crystal, theory, remark, "log10(kf/s⁻¹) at 200 °C, per site at unit coverages", "log10(kf/s⁻¹) at 300 °C, per site at unit coverages", "log10(kf/s⁻¹) at 400 °C, per site at unit coverages", "log10(k_rev/s⁻¹) at 300 °C, per site at unit coverages"
Rh(CH₃)(PF₃)₂* + H* → Rh(PF₃)₂* + CH₄* step on the (111) surface of Rh, harmonic transition-state theory on optB88-vdW//rev-vdW-DF2, the same calculation in rev-vdW-DF2 missed its lab check on barriers, 6.5, 7.7, 8.5, 4.7